DFT results

The (221) surface of Mn3Pd5 (Cmmm) was studied in RPBE, where its RPBE-calculated hydrogen adsorption energy ΔE_H* equals -0.33 eV.
Within RPBE, the Pd6AgHg5 (001) surface (No. 10) is found to have a RPBE-calculated hydrogen adsorption energy ΔE_H* of 0.00 eV.